Computed values

hexagonal tungsten disilicide (P6$_{2}$22), +0.8% biaxial strain in the (0001) plane / DFT-PBE / calculated band-gap energy 0.00 eV; vs observed: WSi2 (hexagonal, P6222): band gap = 0.4 eV (film, thermal gap from intrinsic region above 800 K, metastable phase, sheet resistivity vs temperature)
Ca$_{3}$P$_{2}$ (calcium phosphide) (P-3m1) / GW (G₀W₀@PBE) / calculated band-gap energy 1.89 eV
AlSb (aluminum antimonide) (F-43m) / rSCAN / calculated band-gap energy 1.48 eV; vs observed: band gap = 1.58 eV (zincblende, 300 K)
PbSi$_{5}$C$_{6}$ (P3m1) / DFT-PBEsol / calculated band-gap energy 0.17 eV
TiSi3O8 (Cmmm) / HSEsol / calculated band-gap energy 3.50 eV
InAl$_{2}$N$_{2}$As (I-4m2), on the lattice of GaAl2N2As / rev-vdW-DF2 / calculated band-gap energy 0.00 eV
TaNb3As2P2 (Cm), +1.6% uniaxial strain along [100] / DFT-PBE / calculated band-gap energy 0.00 eV
PbSrSn2O6 (P-6m2), at 3 GPa / HSE06@PBE / calculated band-gap energy 4.14 eV
InBSb$_{2}$ (P3m1) / HSE03 / calculated band-gap energy 0.00 eV
diamond-cubic Ge (Fd-3m), at 1.5 GPa / GW (G₀W₀@PBE) / calculated band-gap energy 0.90 eV
Al$_{5}$GaP$_{6}$ (P31m) / HSE06@PBE / calculated band-gap energy 2.46 eV
In$_{4}$AlGaN$_{6}$ (Cm) / PBE+D4 / calculated band-gap energy 0.47 eV
GeSb2Se2Te2, sheet / HSEsol / calculated band-gap energy 0.68 eV
Ta$_{3}$Nb$_{3}$CN$_{2}$ (P3m1), -2.25% biaxial strain in the (0001) plane / DFT (LDA) / calculated band-gap energy 0.00 eV
Na$_{2}$GeO$_{3}$ (sodium germanate) (Cmc2$_{1}$), at 5 GPa / HSE06@PBE / calculated band-gap energy 5.18 eV
CrSi$_{2}$ (chromium disilicide) (P6$_{4}$22), +2.4% uniaxial strain along [0001] / GW (G₀W₀@PBE) / calculated band-gap energy 0.56 eV; vs observed: unstrained CrSi2 (C40, P6222): band gap = 0.35 eV (thermal gap, resistivity and Hall effect)
zinc blende indium(III) antimonide (F-43m) / r²SCAN+SOC / calculated band-gap energy 0.00 eV; vs observed: band gap = 0.18 eV (cubic, 300 K)
InGa3P4 (R3m), +2.4% uniaxial strain along [1-100] / DFT (LDA) / calculated band-gap energy 0.75 eV
HfSn3O8 (Pm) / vdW-DF-cx / calculated band-gap energy 2.09 eV
zircon (ZrSiO$_{4}$), -1.5% biaxial strain in the (001) plane / HSE06@PBE / calculated band-gap energy 7.00 eV; vs observed: unstrained ZrSiO4 (body-centred tetragonal, I41/amd): band gap = 6.5 eV (approximate experimental value)
IrCoAgAl (F-43m), on the lattice of IrCoNiAl / DFT-PBE / calculated band-gap energy 0.00 eV
K$_{2}$CaC$_{2}$O$_{6}$ (R-3m), -2% biaxial strain in the (10-10) plane / PBE0@PBE / calculated band-gap energy 7.38 eV
W$_{3}$ZrSe$_{8}$ (Pmm2), +1% uniaxial strain along [001] / PBE+D3(BJ) / calculated band-gap energy 0.00 eV
LiAu$_{7}$O$_{4}$ (C2/m) / mBJ / calculated band-gap energy 0.82 eV